* rock-salt ScAs (Fm-3m), electrons: r2SCAN + spin-orbit coupling (remark: The undoped crystal's own electrons and holes change the coefficient by 10 μV/K or more up to 10²¹ per cm³ at 300 K, up to 10²¹ at 600 K and up to 10²¹ at 900 K, and the second set's often at heavier doping and lower temperature too. Those values hang on the overlap, and on giving electrons and holes the same relaxation time. r2SCAN can close a real gap. HSE06 gives these bands no gap) Seebeck coefficient S at T = 900 K and doping concentration 1e+18 cm⁻³ -14 uV/K, Seebeck coefficient S at T = 900 K and doping concentration 1e+19 cm⁻³ -14 uV/K, Seebeck coefficient S at T = 900 K and doping concentration 1e+20 cm⁻³ -15 uV/K, Seebeck coefficient S at T = 900 K and doping concentration 1e+21 cm⁻³ -22 uV/K
* MoO3 (Pna2_1), hole carriers: HSE06 + spin-orbit coupling Seebeck coefficient S at T = 900 K and doping concentration 1e+18 cm⁻³ 873 uV/K, Seebeck coefficient S at T = 900 K and doping concentration 1e+19 cm⁻³ 675 uV/K, Seebeck coefficient S at T = 900 K and doping concentration 1e+20 cm⁻³ 476 uV/K, Seebeck coefficient S at T = 900 K and doping concentration 1e+21 cm⁻³ 277 uV/K
* PrBr3 (P6_3/m), electrons in the conduction band: r2SCAN + spin-orbit coupling Seebeck coefficient S at T = 900 K and doping concentration 1e+18 cm⁻³ -747 uV/K, Seebeck coefficient S at T = 900 K and doping concentration 1e+19 cm⁻³ -549 uV/K, Seebeck coefficient S at T = 900 K and doping concentration 1e+20 cm⁻³ -355 uV/K, Seebeck coefficient S at T = 900 K and doping concentration 1e+21 cm⁻³ -186 uV/K
* SrSnSeS (Pmm2), electrons in the conduction band: r2SCAN + spin-orbit coupling (remark: The undoped crystal's own electrons and holes change the coefficient by 10 μV/K or more up to 10¹⁸ per cm³ at 600 K and up to 10¹⁹ at 900 K, and the second set's often at heavier doping and lower temperature too. Those values, of which some even have their sign reversed, hang on the gap, and on giving electrons and holes the same relaxation time. r2SCAN usually makes a gap too narrow. HSE06 gives these bands a gap of 0.47 eV) Seebeck coefficient S at T = 900 K and doping concentration 1e+18 cm⁻³ 30 uV/K, Seebeck coefficient S at T = 900 K and doping concentration 1e+19 cm⁻³ -218 uV/K, Seebeck coefficient S at T = 900 K and doping concentration 1e+20 cm⁻³ -142 uV/K
* CuGaSnSe4 (I-4), hole carriers: r2SCAN + spin-orbit coupling (remark: The undoped crystal's own electrons and holes change the coefficient by 10 μV/K or more up to 10¹⁹ per cm³ at 900 K, and the second set's often at heavier doping and lower temperature too. Those values hang on the gap, and on giving electrons and holes the same relaxation time. r2SCAN usually makes a gap too narrow. HSE06 gives these bands a gap of 1.31 eV) Seebeck coefficient S at T = 900 K and doping concentration 1e+18 cm⁻³ 52 uV/K, Seebeck coefficient S at T = 900 K and doping concentration 1e+19 cm⁻³ 530 uV/K, Seebeck coefficient S at T = 900 K and doping concentration 1e+20 cm⁻³ 359 uV/K, Seebeck coefficient S at T = 900 K and doping concentration 1e+21 cm⁻³ 179 uV/K
* AgZnPS4 (Pna2_1), electrons in the conduction band: HSE06 + spin-orbit coupling Seebeck coefficient S at T = 900 K and doping concentration 1e+18 cm⁻³ -726 uV/K, Seebeck coefficient S at T = 900 K and doping concentration 1e+19 cm⁻³ -528 uV/K, Seebeck coefficient S at T = 900 K and doping concentration 1e+20 cm⁻³ -331 uV/K, Seebeck coefficient S at T = 900 K and doping concentration 1e+21 cm⁻³ -144 uV/K
* Ti3Ni4Sb4 (I-42m), hole carriers: r2SCAN + spin-orbit coupling (remark: The undoped crystal's own electrons and holes change the coefficient by 10 μV/K or more up to 10¹⁸ per cm³ at 600 K and up to 10²⁰ at 900 K, and the second set's often at heavier doping and lower temperature too. Those values, of which some even have their sign reversed, hang on the gap, and on giving electrons and holes the same relaxation time. HSE06 gives these bands a gap of 0.81 eV) Seebeck coefficient S at T = 900 K and doping concentration 1e+18 cm⁻³ -41 uV/K, Seebeck coefficient S at T = 900 K and doping concentration 1e+19 cm⁻³ 221 uV/K, Seebeck coefficient S at T = 900 K and doping concentration 1e+20 cm⁻³ 396 uV/K, Seebeck coefficient S at T = 900 K and doping concentration 1e+21 cm⁻³ 216 uV/K
* Sr2AgO2F (R-3m), electrons: HSE06 + spin-orbit coupling Seebeck coefficient S at T = 900 K and doping concentration 1e+18 cm⁻³ -617 uV/K, Seebeck coefficient S at T = 900 K and doping concentration 1e+19 cm⁻³ -420 uV/K, Seebeck coefficient S at T = 900 K and doping concentration 1e+20 cm⁻³ -231 uV/K, Seebeck coefficient S at T = 900 K and doping concentration 1e+21 cm⁻³ -102 uV/K
* SrB2S4 (R-3), electrons: r2SCAN + spin-orbit coupling Seebeck coefficient S at T = 900 K and doping concentration 1e+18 cm⁻³ -774 uV/K, Seebeck coefficient S at T = 900 K and doping concentration 1e+19 cm⁻³ -575 uV/K, Seebeck coefficient S at T = 900 K and doping concentration 1e+20 cm⁻³ -377 uV/K, Seebeck coefficient S at T = 900 K and doping concentration 1e+21 cm⁻³ -177 uV/K
* InAsSe3 (Cmc21), holes: HSE06 + spin-orbit coupling Seebeck coefficient S at T = 900 K and doping concentration 1e+18 cm⁻³ 684 uV/K, Seebeck coefficient S at T = 900 K and doping concentration 1e+19 cm⁻³ 500 uV/K, Seebeck coefficient S at T = 900 K and doping concentration 1e+20 cm⁻³ 307 uV/K, Seebeck coefficient S at T = 900 K and doping concentration 1e+21 cm⁻³ 127 uV/K
* MgGaAlTe4 (I-4), electrons in the conduction band: HSE06 + spin-orbit coupling Seebeck coefficient S at T = 900 K and doping concentration 1e+18 cm⁻³ -532 uV/K, Seebeck coefficient S at T = 900 K and doping concentration 1e+19 cm⁻³ -338 uV/K, Seebeck coefficient S at T = 900 K and doping concentration 1e+20 cm⁻³ -174 uV/K, Seebeck coefficient S at T = 900 K and doping concentration 1e+21 cm⁻³ -87 uV/K
* La6BO6N3 (Cmcm), electrons: HSE06 + spin-orbit coupling Seebeck coefficient S at T = 900 K and doping concentration 1e+18 cm⁻³ -584 uV/K, Seebeck coefficient S at T = 900 K and doping concentration 1e+19 cm⁻³ -385 uV/K, Seebeck coefficient S at T = 900 K and doping concentration 1e+20 cm⁻³ -190 uV/K
* Bi6GeTe10 (R-3m), electrons: HSE06 + spin-orbit coupling Seebeck coefficient S at T = 900 K and doping concentration 1e+18 cm⁻³ -13 uV/K, Seebeck coefficient S at T = 900 K and doping concentration 1e+19 cm⁻³ -39 uV/K, Seebeck coefficient S at T = 900 K and doping concentration 1e+20 cm⁻³ -114 uV/K
* PbBrCl (Pnma), hole carriers: r2SCAN + spin-orbit coupling Seebeck coefficient S at T = 900 K and doping concentration 1e+18 cm⁻³ 798 uV/K, Seebeck coefficient S at T = 900 K and doping concentration 1e+19 cm⁻³ 600 uV/K, Seebeck coefficient S at T = 900 K and doping concentration 1e+20 cm⁻³ 402 uV/K, Seebeck coefficient S at T = 900 K and doping concentration 1e+21 cm⁻³ 206 uV/K
* orthorhombic MgSiN2 (Pna2_1), hole carriers: r2SCAN + spin-orbit coupling Seebeck coefficient S at T = 900 K and doping concentration 1e+18 cm⁻³ 789 uV/K, Seebeck coefficient S at T = 900 K and doping concentration 1e+19 cm⁻³ 591 uV/K, Seebeck coefficient S at T = 900 K and doping concentration 1e+20 cm⁻³ 394 uV/K, Seebeck coefficient S at T = 900 K and doping concentration 1e+21 cm⁻³ 202 uV/K
* CaGe3S4 (Cmcm), hole carriers: r2SCAN + spin-orbit coupling (remark: The undoped crystal's own electrons and holes change the coefficient by 10 μV/K or more up to 10¹⁸ per cm³ at 900 K, and the second set's often at heavier doping and lower temperature too. Those values hang on the gap, and on giving electrons and holes the same relaxation time. r2SCAN usually makes a gap too narrow. HSE06 gives these bands a gap of 1.10 eV) Seebeck coefficient S at T = 900 K and doping concentration 1e+18 cm⁻³ 404 uV/K, Seebeck coefficient S at T = 900 K and doping concentration 1e+19 cm⁻³ 268 uV/K, Seebeck coefficient S at T = 900 K and doping concentration 1e+20 cm⁻³ 122 uV/K
* Pb6S5 (C2/m), electrons in the conduction band: HSE06 + spin-orbit coupling Seebeck coefficient S at T = 900 K and doping concentration 1e+18 cm⁻³ -9 uV/K, Seebeck coefficient S at T = 900 K and doping concentration 1e+19 cm⁻³ -10 uV/K, Seebeck coefficient S at T = 900 K and doping concentration 1e+20 cm⁻³ -23 uV/K, Seebeck coefficient S at T = 900 K and doping concentration 1e+21 cm⁻³ -64 uV/K
* Ag2PO3F (C2/c), electrons in the conduction band: HSE06 + spin-orbit coupling Seebeck coefficient S at T = 900 K and doping concentration 1e+18 cm⁻³ -541 uV/K, Seebeck coefficient S at T = 900 K and doping concentration 1e+19 cm⁻³ -344 uV/K, Seebeck coefficient S at T = 900 K and doping concentration 1e+20 cm⁻³ -159 uV/K
* Sr2TiO4 (P2_1/c), hole carriers: HSE06 + spin-orbit coupling (remark: The holes are so heavy that they may hop rather than move in bands, which the calculation assumes) Seebeck coefficient S at T = 900 K and doping concentration 1e+18 cm⁻³ 816 uV/K, Seebeck coefficient S at T = 900 K and doping concentration 1e+19 cm⁻³ 618 uV/K, Seebeck coefficient S at T = 900 K and doping concentration 1e+20 cm⁻³ 419 uV/K, Seebeck coefficient S at T = 900 K and doping concentration 1e+21 cm⁻³ 222 uV/K
* Ba2(NO3)(OH)3 (P-62m), holes: r2SCAN + spin-orbit coupling Seebeck coefficient S at T = 900 K and doping concentration 1e+18 cm⁻³ 831 uV/K, Seebeck coefficient S at T = 900 K and doping concentration 1e+19 cm⁻³ 633 uV/K, Seebeck coefficient S at T = 900 K and doping concentration 1e+20 cm⁻³ 436 uV/K, Seebeck coefficient S at T = 900 K and doping concentration 1e+21 cm⁻³ 249 uV/K
* β-Bi2Ti4O11, electrons in the conduction band: r2SCAN + spin-orbit coupling Seebeck coefficient S at T = 900 K and doping concentration 1e+18 cm⁻³ -750 uV/K, Seebeck coefficient S at T = 900 K and doping concentration 1e+19 cm⁻³ -552 uV/K, Seebeck coefficient S at T = 900 K and doping concentration 1e+20 cm⁻³ -354 uV/K, Seebeck coefficient S at T = 900 K and doping concentration 1e+21 cm⁻³ -162 uV/K
* 2H-WS2 (P63/mmc), electrons: r2SCAN + spin-orbit coupling (remark: The undoped crystal's own electrons and holes change the coefficient by 10 μV/K or more up to 10¹⁸ per cm³ at 900 K, and the second set's often at heavier doping and lower temperature too. Those values hang on the gap, and on giving electrons and holes the same relaxation time. r2SCAN usually makes a gap too narrow. HSE06 gives these bands a gap of 1.51 eV) Seebeck coefficient S at T = 900 K and doping concentration 1e+18 cm⁻³ -705 uV/K, Seebeck coefficient S at T = 900 K and doping concentration 1e+19 cm⁻³ -544 uV/K, Seebeck coefficient S at T = 900 K and doping concentration 1e+20 cm⁻³ -348 uV/K, Seebeck coefficient S at T = 900 K and doping concentration 1e+21 cm⁻³ -166 uV/K
* Sc3IrC4 (Immm), electrons in the conduction band: r2SCAN + spin-orbit coupling (remark: The undoped crystal's own electrons and holes change the coefficient by 10 μV/K or more up to 10²¹ per cm³ at 300 K, up to 10²¹ at 600 K and up to 10²¹ at 900 K, and the second set's often at heavier doping and lower temperature too. Those values, of which some even have their sign reversed, hang on the overlap, and on giving electrons and holes the same relaxation time. r2SCAN can close a real gap) Seebeck coefficient S at T = 900 K and doping concentration 1e+18 cm⁻³ 20 uV/K, Seebeck coefficient S at T = 900 K and doping concentration 1e+19 cm⁻³ 20 uV/K, Seebeck coefficient S at T = 900 K and doping concentration 1e+20 cm⁻³ 20 uV/K, Seebeck coefficient S at T = 900 K and doping concentration 1e+21 cm⁻³ 22 uV/K
* AgPtAsS2 (Cmc2_1), electrons in the conduction band: r2SCAN + spin-orbit coupling (remark: The undoped crystal's own electrons and holes change the coefficient by 10 μV/K or more up to 10¹⁸ per cm³ at 300 K, up to 10¹⁹ at 600 K and up to 10²⁰ at 900 K, and the second set's often at heavier doping and lower temperature too. Those values hang on the gap, and on giving electrons and holes the same relaxation time. r2SCAN usually makes a gap too narrow. HSE06 gives these bands a gap of 0.69 eV) Seebeck coefficient S at T = 900 K and doping concentration 1e+18 cm⁻³ -103 uV/K, Seebeck coefficient S at T = 900 K and doping concentration 1e+19 cm⁻³ -138 uV/K, Seebeck coefficient S at T = 900 K and doping concentration 1e+20 cm⁻³ -245 uV/K, Seebeck coefficient S at T = 900 K and doping concentration 1e+21 cm⁻³ -132 uV/K
* Ba3GeO5 (P-43m), hole carriers: r2SCAN + spin-orbit coupling Seebeck coefficient S at T = 900 K and doping concentration 1e+18 cm⁻³ 850 uV/K, Seebeck coefficient S at T = 900 K and doping concentration 1e+19 cm⁻³ 651 uV/K, Seebeck coefficient S at T = 900 K and doping concentration 1e+20 cm⁻³ 453 uV/K, Seebeck coefficient S at T = 900 K and doping concentration 1e+21 cm⁻³ 252 uV/K
* Ba7In2Se6F8 (C2/m), hole carriers: r2SCAN + spin-orbit coupling Seebeck coefficient S at T = 900 K and doping concentration 1e+18 cm⁻³ 692 uV/K, Seebeck coefficient S at T = 900 K and doping concentration 1e+19 cm⁻³ 494 uV/K, Seebeck coefficient S at T = 900 K and doping concentration 1e+20 cm⁻³ 299 uV/K, Seebeck coefficient S at T = 900 K and doping concentration 1e+21 cm⁻³ 130 uV/K
* In4B6O15 (R3), hole carriers: r2SCAN + spin-orbit coupling Seebeck coefficient S at T = 900 K and doping concentration 1e+18 cm⁻³ 757 uV/K, Seebeck coefficient S at T = 900 K and doping concentration 1e+19 cm⁻³ 559 uV/K, Seebeck coefficient S at T = 900 K and doping concentration 1e+20 cm⁻³ 360 uV/K, Seebeck coefficient S at T = 900 K and doping concentration 1e+21 cm⁻³ 156 uV/K
* CuAlSeS (I212121), electrons: HSE06 + spin-orbit coupling Seebeck coefficient S at T = 900 K and doping concentration 1e+18 cm⁻³ -491 uV/K, Seebeck coefficient S at T = 900 K and doping concentration 1e+19 cm⁻³ -300 uV/K, Seebeck coefficient S at T = 900 K and doping concentration 1e+20 cm⁻³ -154 uV/K
* Ca6Ge2NF (Fm-3m), electrons: r2SCAN + spin-orbit coupling (remark: The undoped crystal's own electrons and holes change the coefficient by 10 μV/K or more up to 10¹⁸ per cm³ at 600 K and up to 10¹⁹ at 900 K, and the second set's often at heavier doping and lower temperature too. Those values hang on the gap, and on giving electrons and holes the same relaxation time. r2SCAN usually makes a gap too narrow. HSE06 gives these bands a gap of 0.66 eV) Seebeck coefficient S at T = 900 K and doping concentration 1e+18 cm⁻³ -24 uV/K, Seebeck coefficient S at T = 900 K and doping concentration 1e+19 cm⁻³ -255 uV/K, Seebeck coefficient S at T = 900 K and doping concentration 1e+20 cm⁻³ -163 uV/K, Seebeck coefficient S at T = 900 K and doping concentration 1e+21 cm⁻³ -64 uV/K
* TiGeO4 (P2_1/c), hole carriers: HSE06 + spin-orbit coupling Seebeck coefficient S at T = 900 K and doping concentration 1e+18 cm⁻³ 699 uV/K, Seebeck coefficient S at T = 900 K and doping concentration 1e+19 cm⁻³ 501 uV/K, Seebeck coefficient S at T = 900 K and doping concentration 1e+20 cm⁻³ 305 uV/K, Seebeck coefficient S at T = 900 K and doping concentration 1e+21 cm⁻³ 130 uV/K
* Sr5Se4S (I4/mmm), hole carriers: HSE06 + spin-orbit coupling Seebeck coefficient S at T = 900 K and doping concentration 1e+18 cm⁻³ 644 uV/K, Seebeck coefficient S at T = 900 K and doping concentration 1e+19 cm⁻³ 446 uV/K, Seebeck coefficient S at T = 900 K and doping concentration 1e+20 cm⁻³ 255 uV/K, Seebeck coefficient S at T = 900 K and doping concentration 1e+21 cm⁻³ 111 uV/K
* K3AlF6 (Fm-3m), holes: HSE06 + spin-orbit coupling (remark: The holes are so heavy that they may hop rather than move in bands, which the calculation assumes) Seebeck coefficient S at T = 900 K and doping concentration 1e+18 cm⁻³ 908 uV/K, Seebeck coefficient S at T = 900 K and doping concentration 1e+19 cm⁻³ 709 uV/K, Seebeck coefficient S at T = 900 K and doping concentration 1e+20 cm⁻³ 511 uV/K, Seebeck coefficient S at T = 900 K and doping concentration 1e+21 cm⁻³ 311 uV/K